Simulation summary

SiI4 adsorbed on α-cristobalite SiO2(101) with 2.4 × 10¹⁴ OSiMe3 and 2.4 × 10¹⁴ OH per cm², coverage 0.61 × 10¹⁴ cm⁻², molecular state by HSE06-D3//r²SCAN+rVV10 (remark: not checked against measurements; distant slab atoms move, so it may depend on the cell's size; one of several forms of this termination) → adsorption energy (negative if bound) -0.76 eV
bcc Mo(100) roughened by a half-monolayer strip of its own atoms between two straight steps, steps about 12.6 Å apart, 79 Å² surface cell by r2SCAN (remark: not checked against measurements; the bare face reconstructs in a wider cell) → fraction of reflected electrons with conserved in-plane wavevector 0.41, fraction of electron reflection that is interband 0.47
clean (10-10) surface of GaN, reaction NH3(g) → NH2* + H* (dissociative adsorption; NH2 goes to the Ga atom and H to the N atom) at two top atoms that surface each other across a trough (bare Ga and bare N), 1.32 nm² simulation cell by HSE06-D3(BJ)//r²SCAN+rVV10 (remark: not checked against measurements) → ΔE_ads before reaction (negative if bound) -1.64 eV, overall reaction energy, from the separated reactants to the product -1.71 eV
clean monoclinic HfO2(-111), ordered monolayer of the phosphonic acid C10H6F17O3P (R-PO(OH)2 → RPO3H* + H*, R = 1H,1H,2H,2H-perfluorodecyl, H* on a surface anion), 2.29 × 10¹⁴ molecules/cm², 1 per cell by rev-vdW-DF2 (remark: this kind of calculation missed its lab check; protons moved, so the layer isn't quite the equation's product) → film thickness from the topmost atom of the uncoated substrate to the topmost atom of the monolayer, ignoring hydrogen 10.4 angstrom
electron-induced dipolar dissociation of gaseous BClI into I⁻ and BCl⁺ by ωB97M-V//ωB97X-D3(BJ) (remark: not checked against measurements) → thermodynamic threshold energy at 0 K 8.70 eV
aqueous half-reaction [Ru(NH3)5(H2O)]³⁺ + e⁻ ⇌ [Ru(NH3)5(H2O)]²⁺ by PBE0-D3(BJ)/SMD//B3LYP-D4 with 12 explicit outer waters (remark: the method's mean absolute error on like measurements is 0.19 V) → E° vs SHE 0.11 V
TiN(111) covered by 2/3 ML O + 1/3 ML OH, both on the N sites that continue the bulk lattice, N atom (in C2H8N, which has no bond to the surface; bonded to 2 H and 2 C; donating 2 H bonds to O) of reacted HNMe2 (turned into C2H8N (with H from the slab, with no bond to the surface)), surface coverage 1.08 nm⁻² by r²SCAN ΔSCF on r²SCAN+rVV10 geometries (remark: not checked against measurements; an idealized termination; other products may be lower; the hole is probably overscreened in this small cell; a charge-transfer final state, so the main line may lie higher) → core-level N 1s binding-energy shift (relative to N bonded to H and 2 C in gaseous HNMe2, after adding the adsorbate-free surface's work function) 1.29 eV, final-state (screening) part of the N 1s shift (relative to N bonded to H and 2 C in gaseous HNMe2, after adding the adsorbate-free surface's work function) -1.98 eV
4H-SiC (P63mc), Zn on C's site, 4H polytype, hexagonal (h) C site, neutral, 2 unpaired electrons by r2SCAN → Zn displacement from the ideal lattice site 0.07 angstrom
a-In–Ga–Zn–O with cation ratio In:Ga:Zn = 1:3:6, In atom (neighbours O at 2.03, 2.18, 2.18, 2.22 and 2.38 Å; nearest metal Zn at 2.97 Å; 2.14 Å from the defect) at an O vacancy (charge +1; the missing O was bonded to 1 In, 1 Ga and 1 Zn; nearest metals Ga at 2.1 Å, In at 2.1 Å, Zn at 2.5 Å, Zn at 3.2 Å and Ga at 3.4 Å) by LAK on r²SCAN geometries (remark: a learned potential made the glass; this form is never the stable one in HSE06) → N_s↑ − N_s↓ in the atom's PAW sphere 0.016 electrons, p spin population ρ_p inside the atom's PAW sphere 0.010 electrons, d-orbital spin population in the atom's PAW sphere 0.003 electrons
gas-phase fragmentation of the RuCl2(NH2)⁻ anion to RuCl(NH2)⁻ and atomic chlorine by ωB97M-V//ωB97X-D3(BJ) (remark: not checked against measurements) → dissociation energy (T = 0 K) 3.79 eV
gaseous Co(CO)(NO)(N2)⁺, doublet, cation of: carbonyl(dinitrogen)(nitrosyl)cobalt by ωB97X-D3(BJ) → q_Hirshfeld(Co) 0.38 e, Hirshfeld charge on the CO ligand 0.21 e, Hirshfeld charge on the nitrosyl ligand 0.21 e, Hirshfeld charge on the dinitrogen ligand 0.21 e, Co Hirshfeld spin population 1.81, spin population (Hirshfeld) of coordinated CO 0.00
amorphous InGaZnO4 generated with a cooling rate of 3 K/ps, O atom (bonded to 3 Ga; 3.96 Å from the defect) at interstitial H (charge -1; as a hydroxyl; nearest metals Ga at 2.6 Å, Ga at 2.6 Å, Zn at 3.1 Å, Zn at 3.1 Å and Zn at 3.2 Å) by r2SCAN (remark: not checked against measurements; a learned potential made the glass; metals trap two of the electrons, and in HSE06 such forms are almost never as stable as charge +1; includes a lasting rearrangement of the glass; without the cell's charged background, about 0.2 eV higher per unit of positive charge; with the core hole its sign may differ) → initial-state O 1s core-level shift (CLS) from the mean O binding energy in the defect-free film 0.61 eV, ΔE_B(O 1s, initial state) with respect to the same site in the defect-free cell -0.20 eV
water-induced Ge–Ge bond scission in the GeH(GeH3)2-GeH3 cluster model of germanium in aqueous solution, neat H₂O, direct path not via an adduct, 3 added explicit H₂O by r²SCAN-D4/SMD//B3LYP-D4 (remark: this method missed its lab check; the change with temperature is unreliable; rough, as its top isn't a saddle; ωB97M-V's barriers for Ge and SiGe are far above those from measured etch rates) → log10 of the pseudo-first-order Eyring rate constant per bond in s⁻¹ at 80 °C in pure water -14.2, log10 of the pseudo-first-order Eyring rate constant per bond in s⁻¹ at 160 °C in pure water -10.5
Cr + Os system (two neutral atoms in free space), state: lowest found, energy reference: free atoms by scalar-relativistic ωB97M-V (remark: not checked against measurements; lacks spin-orbit coupling, which matters here) → energy relative to the separated atoms at R = 1 Å 129.3 eV, energy relative to the separated atoms at R = 1.1 Å 75.78 eV, energy relative to the separated atoms at R = 1.2 Å 43.48 eV, energy relative to the separated atoms at R = 1.3 Å 24.14 eV, energy relative to the separated atoms at R = 1.4 Å 12.89 eV, energy relative to the separated atoms at R = 1.5 Å 6.268 eV
Mg + Hg system (two neutral atoms in free space), Φ = V/V_C, with V_C the bare-nucleus Coulomb repulsion, lowest electronic state found by scalar-relativistic r²SCAN (remark: not checked against measurements) → screening function φ(2 Å) 0.000406, screening function φ(2.2 Å) 0.000208, screening function φ(2.4 Å) 9.56e-05, screening function φ(2.6 Å) 3.36e-05, screening function φ(2.8 Å) 8.56e-07, screening function φ(3 Å) -1.51e-05
amorphous In-Ga oxide (In:Ga = 3:1), O atom (bonded to 2 In and 1 Ga at 1.85 to 2.14 Å), defect-free, quenched sample 1 by LAK on r²SCAN geometries (remark: such values missed their lab check; a learned potential made the glass) → C_Q (e²qQ/h) of ¹⁷O 5.63 MHz
wurtzite AlN with Sr on 8.33% of the cation sites and Ge on 8.33% of the cation sites, stress-free, one quasi-random Al40Sr4Ge4N48 cell by LDA → ε_⊥(0) relative to c at fixed strain 9.11, static dielectric tensor component ε_33 at fixed strain 11.50
clean Ru(0001) surface, surface Ru atom (bonded to 9 Ru, and to Cl and Ti of the adsorbate; 0.1 Å above the adsorbate-free surface's top heavy atom) beside the adsorbed product of the step TiCl2* → TiCl* + Cl* (earlier: TiCl4 dissociates at its bond to Cl, then the fragment gives Cl to the face), surface coverage 0.99 nm⁻² by r²SCAN ΔSCF on r²SCAN+rVV10 geometries (remark: its lab check passed, but had no case like this; the product may have lower forms) → Ru 3d5/2 core-electron binding energy (CEBE) from E_F on a scale anchored to one measured line 279.74 eV, XPS chemical shift of Ru 3d5/2 from the substrate component -0.26 eV, initial-state Ru 3d5/2 chemical shift referenced to the substrate signal -0.30 eV, final-state relaxation term in BE(Ru 3d5/2) − BE(substrate Ru 3d5/2) 0.04 eV
pristine p(2×2)-reconstructed Si(100) with buckled dimers, surface Si atom (bonded to 3 Si, and to Si of the adsorbate; 0.3 Å below the adsorbate-free surface's top heavy atom) beside reacted SiBr4 (split into Br3Si (on Si) and Br (on Si)), surface coverage 0.85 nm⁻² by PBEsol ΔSCF on r²SCAN+rVV10 geometries (remark: its lab check passed, but had no case like this; other products may be lower) → Si 2p3/2 binding energy (referenced to the vacuum level of the adsorbate-free surface, calibrated to one measured line) 104.60 eV, XPS chemical shift of Si 2p3/2 from the substrate component 0.26 eV
amorphous indium zinc oxide with an atomic In:Zn ratio of 1:2, O atom (bonded to 4 Zn; 2.91 Å from the defect) at interstitial H (charge +1; as a hydroxyl; nearest metals Zn at 2.5 Å, Zn at 2.6 Å, In at 2.6 Å, In at 2.6 Å and Zn at 2.8 Å) by r2SCAN (remark: such values missed their lab check; a learned potential made the glass) → C_Q (e²qQ/h) of ¹⁷O -1.04 MHz, η (EFG) 0.67
gaseous MoOCl(NEtMe), name: chloro(ethylmethylamido)oxomolybdenum by binary-encounter-Bethe (BEB) theory on Hartree-Fock orbitals with an ωB97M-V threshold (remark: not checked against measurements; its ionization threshold is unsure; Hartree-Fock's electronic state may differ from DFT's; a ground state's spin is unsure) → maximum total EI cross section 18.1 Å², energy of the electron-impact ionisation cross-section maximum 80 eV
H-covered Si(001)-2×1 with rebonded SB steps, reaction H* + H* → H2(g) (recombinative desorption) at two neighbouring rebonded atoms at a step's foot (Ge-H and Ge-H), 4.73 nm² cell by transition-state theory on r²SCAN+rVV10 (remark: this method missed its lab check on barriers) → log₁₀ of the first-order rate constant for barrier crossing at 400 °C, in s⁻¹ 2.0, log₁₀ of the first-order rate constant for barrier crossing at 600 °C, in s⁻¹ 4.9, log₁₀ of the first-order rate constant for barrier crossing at 800 °C, in s⁻¹ 6.7, log₁₀ of the first-order rate constant for barrier crossing at 1000 °C, in s⁻¹ 8.0
polar orthorhombic (Pca21) ZrO2 with Ca on 3.12% of the cation sites and Ta on 6.25% of the cation sites, σ = 0, one Zr29Ta2CaO64 SQS supercell, coherent polarization reversal with polar/spacer layer exchange by r²SCAN+rVV10 (remark: this method missed its lab check; another path to the same state is lower; real films switch at far lower fields) → forward-switching intrinsic E_c, from the steepest gradient of the energy–polarization path 13.3 MV/cm, intrinsic coercive field from the maximum slope of the switching path, backward 13.4 MV/cm
amorphous Ga-Zn oxide (Ga:Zn = 1:5), O atom (bonded to 1 Ga and 3 Zn; 3.26 Å from the defect) at interstitial H (charge -1; as H on metal; nearest metals Zn at 1.6 Å, Zn at 1.7 Å, Zn at 3.2 Å, Zn at 3.2 Å and Zn at 3.2 Å) by LAK on r²SCAN geometries (remark: such values missed their lab check; a learned potential made the glass; usually not the lowest form at this charge) → C_Q (e²qQ/h) of ¹⁷O 2.42 MHz
a single Ti adatom on two layers of pseudomorphic Ti on Ta(110) by PBEsol (remark: the added element's arrangement is assumed) → shortest adatom–Ti bond length at the saddle point of the hop with the lowest activation energy 2.57 angstrom, elevation above the unadsorbed surface's outermost atom at the activated state of the easiest hop 1.87 angstrom, Bader charge at the saddle point for the most favorable hop -0.08 e, abs(m_s) of the adatom from Hirshfeld partitioning, saddle point of the lowest-barrier hop 1.35 Bohr magnetons
bond scission in adsorbed SiBr3Cl yielding SiBr2Cl* + Br* on the Si/Ti-terminated (131) plane of the C54 polymorph of TiSi2 (Miller indices for a < b < c) by harmonic transition-state theory on optB88-vdW//rev-vdW-DF2 (remark: the same calculation in rev-vdW-DF2 missed its lab check on barriers; it probably has a faster way to split; no saddle, as the path falls straight to the products; a reactant or product has no intact minimum) → log10 of the reverse rate coefficient in s⁻¹ per surface site at 300 °C, for unit coverages of the reacting species -9.7
a Si dangling bond (backed by three C) near the interface of SiO2 on 4H-SiC(11-20), 0.8 Å into the 4H-SiC from interface 1, total charge 0, reaction: Si• + H2 → Si-H + H by r2SCAN (remark: one path at one site in one model; the same calculation in HSE06 missed its lab check) → energy of the initial state with respect to the neutral dangling bond plus free H2 0.06 eV, energy at the top of the minimum-energy path relative to the unreacted neutral dangling bond and isolated H2 0.73 eV, reaction energy referenced to isolated reactants, with the products fully separated 0.77 eV
gaseous Mo((CH3)3CN)2(N(CH3)2)2, 10 Pa in 100 Pa N2 by unimolecular rate theory on ωB97M(2)//PBE0-D3(BJ) (remark: the same calculation in ωB97M-V missed its lab check on main-group rates) → decadic logarithm of the overall unimolecular decomposition rate by single-step reactions, in s⁻¹, at 100 °C -11.4, decadic logarithm of the overall unimolecular decomposition rate by single-step reactions, in s⁻¹, at 200 °C -6.3, decadic logarithm of the overall unimolecular decomposition rate by single-step reactions, in s⁻¹, at 300 °C -3.0, decadic logarithm of the overall unimolecular decomposition rate by single-step reactions, in s⁻¹, at 400 °C -0.6, temperature needed for one-step unimolecular decomposition at a total rate of 0.01 s⁻¹ 335 °C
single Li atom on free-standing graphene with a C monovacancy whose 3 edge atoms are substituted by N, relaxed adsorption geometry by r²SCAN+rVV10 (remark: this method missed its lab check) → distance from the sheet's mid-plane 1.12 angstrom
gaseous BiCl3, name: bismuth trichloride by ωB97M-V//ωB97X-D3(BJ) → E(cation, optimized) − E(cation, neutral geometry) -0.39 eV, energy change of the anion on relaxation from the neutral geometry -1.59 eV
aqueous cleavage of the Ge-O bond of GeH(GeH3)2-OH (a cluster model of germanium) by HF with H3O⁺, with 3 extra water molecules treated explicitly, 1 mol L⁻¹ preassembled etchant, via an associative pathway by r²SCAN-D4/SMD//B3LYP-D4 (remark: this method missed its lab check; a structure keeps a stray imaginary mode) → activation free energy ΔG‡ from the isolated reactants to TS1 at 25 °C (H transfer with formation of the Ge-F bond) 18.2 kJ mol⁻¹
single Mo atom on free-standing monolayer 1H-WS2 with a V_WS3 vacancy complex (one W and three neighbouring S, cut from the upper face), adsorbed state for incidence from below by r²SCAN+rVV10 (remark: this method missed its lab check) → z (mid-plane of the sheet = 0) -0.11 angstrom